First-principles data

Q: What does ωB97M-V//ωB97X-D3(BJ) give for the gas-phase oxidative addition RhCp + HF → RhHCpF (remark: this method missed its lab check on transition metals' reaction enthalpies)?
A: The ΔH of reaction at 298 K is -94.1 kJ/mol, the Gibbs free energy of reaction at 100 °C and 1 bar is -45.7 kJ/mol, the Gibbs free energy of reaction at 200 °C and 1 bar is -32.2 kJ/mol, the Gibbs free energy of reaction at 300 °C and 1 bar is -18.6 kJ/mol and the Gibbs free energy of reaction at 400 °C and 1 bar is -5.1 kJ/mol.

Task: estimate the HSE06 on r²SCAN geometries result for an O atom (bonded to 2 In and 1 Ga; 2.50 Å from the defect) at an O vacancy (charge +2; the missing O was bonded to 4 In; nearest metals In at 2.2 Å, In at 2.3 Å, In at 2.3 Å, In at 2.5 Å and In at 3.6 Å) in amorphous indium gallium oxide with an atomic In:Ga ratio of 2:1 (remark: such values missed their lab check; a learned potential made the glass).
Answer: ¹⁷O C_Q 4.93 MHz

Q: What does r²SCAN give for a complex of a Fe interstitial defect and Al on a lattice site in silicon-I (net spin 4 μB at charge +1 and 3 μB at charge 0) (remark: one charge would lose its carrier to a band)?
A: The generalised configuration coordinate offset ΔQ between the +1 and 0 charge states is 1.61 amu^½ Å and the ΔR_max between charge states +1 and 0 is 0.15 Å.

Task: estimate the LAK on r²SCAN geometries result for an O atom (bonded to 3 In and 1 Ga; to 2 In and 1 Ga without the defect; 2.67 Å from the defect) at an O vacancy with one H 3.9 Å away (charge -1; as H on metal; the missing O was bonded to 1 In and 2 Ga; the metals nearest to the vacant site are In at 1.4 Å, Ga at 1.7 Å, Zn at 2.2 Å, Ga at 2.8 Å and Zn at 3.6 Å) in a-InGaZnO (In:Ga:Zn = 1:2:1) (remark: such values missed their lab check; a learned potential made the glass; metals trap two of the electrons, and in HSE06 such forms are almost never as stable as charge +1; the sign means little, as η is near 1).
Answer: ¹⁷O C_Q 2.22 MHz

Q: What does ωB97X-D3(BJ) give for the gas-phase reaction of Pt(CH₃)₂(CO) with Cl₂ giving the oxidative-addition product Pt(CH₃)₂Cl₂(CO)?
A: The d(Cl–Cl) of the cleaved bond in the product is 4.58 Å, the residual Mayer bond order of the cleaved Cl-Cl bond in the product is 0.12, the d(Pt–Cl) of the new bond in the product is 2.29 Å, the Mayer bond order of the product's new platinum–chlorine bond is 0.81 and the net atomic charge of Pt in the product from Hirshfeld population analysis is 0.49 e.

Q: What does rev-vdW-DF2 give for atomic H adsorbed on Ir(100)?
A: The q_Bader(ads) is -0.14 e, the work function shift on adsorption at 1 adsorbate per 1.19 nm² is 0.00 eV and the highest-frequency harmonic mode of the adsorbate is 1364 cm^-1.

Task: estimate the rev-vdW-DF2//r²SCAN+rVV10 result for the removal of one surface atom as H2O(g) on initially clean rutile GeO₂(110) with 1.9 adsorbed HF molecules per nm² (1.07 nm² cell) (remark: not checked against measurements; an upper bound; sensitive to the slab's thickness).
Answer: energy cost of removal at the easiest site found, with any ligands abstracted from the surface 3.51 eV

Task: estimate the HSE06 ΔSCF result for an O atom (bonded to 1 Si at 1.60 Å and 1 Ga at 1.80 Å with an angle of 119°; 5.8 Å from the defect's centre; 1.1 Å into the amorphous SiO2 from the interface at the Ga face (0001) of GaN) at an O vacancy with added H (charge +1; 0.9 Å into the amorphous SiO2 from the interface at the Ga face (0001) of GaN) in a stack of GaN capped with SiO₂ on its polar surfaces (remark: atoms' shifts narrowly missed their lab check; one small model of the interface).
Answer: O 1s core-level shift relative to the same atom in the defect-free structure 0.30 eV

Q: What does DD-PBE0 on HSE06 geometries give for N on O's site next to S on O's site in monoclinic HfO2 (P21/c) (charge 0, spin 1/2, on the O site with 4 Hf at a mean 2.20 Å and the O site with 3 Hf at a mean 2.08 Å, about C1 symmetry, nucleus: O with 4 Hf at 2.14 to 2.30 Å, 5.36 Å from the atom with the most spin) (remark: this charge is never the stable one; the sign means little, as η is near 1)?
A: The e²qQ/h for ¹⁷O is 0.89 MHz.

Task: estimate the harmonic transition-state theory on RPBE//rev-vdW-DF2 result for the reaction SiHCl3* → SiCl3* + H* on Si-terminated tetragonal WSi2(112) precovered with 9.6 CO per nm² (1.24 nm² cell) (remark: the layer has a lower arrangement that the search missed; the barrier may be far too high, as the path may not begin at the reactant's lowest pose; the saddle has no imaginary mode on a rigid slab; a structure isn't fully relaxed; the surface itself rearranges; counts from the reactant's rearranged layer; the top may be too high, as its layer is in a higher form than the reactant's; the search may have missed a lower arrangement of the layer; may include a further rebuilding of the surface; the layer is metastable; the saddle is mainly another motion than the bond's breaking; may be too fast, as any rise to the separated fragments isn't counted).
Answer: decadic logarithm of the reactive sticking coefficient at 300 °C in the absence of blocking by the layer -22.2

Task: estimate the PBEsol ΔSCF on HSE06 geometries result for a Hf atom (bonded to 5 O at 1.98 to 2.34 Å and 1 H at 1.99 Å; bonded to the added H; 1.3 Å into the orthorhombic Hf0.5Zr0.5O2 from the interface) at an O vacancy with added 2 H (charge -2; 0.1 Å into the amorphous SiO2 from the interface) in a stack of amorphous SiO₂ with an orthorhombic Hf₀.₅Zr₀.₅O₂(100) overlayer (remark: atoms' shifts narrowly missed their lab check; one small model of the interface; the alloy is an ordered stand-in; the frozen core made Hf's shifts 21% too large in test molecules).
Answer: Hf 4f core-level shift relative to the same atom in the defect-free structure -1.12 eV, initial-state part of the defect-induced Hf 4f BE shift (same atom, with vs. without the defect) -0.73 eV and final-state relaxation contribution to the Hf 4f BE shift vs. the same atom with no defect -0.39 eV

Task: estimate the r²SCAN result for an O atom (bonded to 3 Ga; 3.17 Å from the defect) at an O vacancy holding one H (charge -1; as H on metal; the missing O was bonded to 1 Ga and 3 Zn; nearest metals Zn at 1.7 Å, Ga at 1.8 Å, Zn at 2.1 Å, Zn at 2.1 Å and Ga at 3.4 Å) in amorphous In-Ga-Zn oxide (In:Ga:Zn = 1:3:6) (remark: such values missed their lab check; a learned potential made the glass; it may ionize in a larger cell; metals trap two of the electrons, and in HSE06 such forms are almost never as stable as charge +1).
Answer: ¹⁷O C_Q 4.74 MHz and ηQ 0.54

Task: estimate the DD-PBE0 on HSE06 geometries result for a complex of Al-site Si and Al-site Hf in theta-alumina (charge +1, spin 1/2, on the Al site with 4 O at a mean 1.77 Å and the Al site with 6 O at a mean 1.93 Å, about Cs symmetry, nucleus: Al with 6 O at 1.84 to 2.01 Å, 4.38 Å from the atom with the most spin) (remark: this charge is never the stable one; the sign means little, as η is near 1).
Answer: ²⁷Al quadrupolar coupling constant -4.62 MHz

Task: estimate the PBEsol on HSE06 geometries result for Cd on Ga's site in wurtzite GaN (P63mc) (charge 0, spin 1/2, about Cs symmetry, nucleus: Ga with 4 N at 1.94 to 1.95 Å, 3.52 Å from the atom with the most spin) (remark: the isotropic part lacks core polarization).
Answer: ⁶⁹Ga isotropic hyperfine coupling -14.2 MHz and ⁶⁹Ga anisotropic hyperfine parameter b (A∥ = a + 2b) 0.55 MHz

Task: estimate the r²SCAN result for Ge on Al's site next to S on N's site in wurtzite AlN (P63mc) (charge 0, atom: Ge with 3 N at 2.00 Å, 2 Al at 2.47 to 2.48 Å and 1 S at 2.49 Å, part of the defect).
Answer: Ge Bader charge q (ground state) 0.85 e

Task: estimate the r²SCAN+rVV10 result for the reaction N-H* + Ti(OEt)4 → N-Ti(OEt)3* + EtOH (first ligand exchange) on (0001) surface of β-Si₃N₄ covered with NH₂ (6.0 nm⁻²) and NH (6.0 nm⁻²) (1.50 nm² cell).
Answer: ε_HOMO of the starting slab relative to the vacuum level -4.24 eV, energy of the slab's lowest unoccupied state relative to the vacuum level before reaction -0.54 eV and change in the slab's outward dipole per supercell on going from the initial surface to the saddle point -0.01 e Å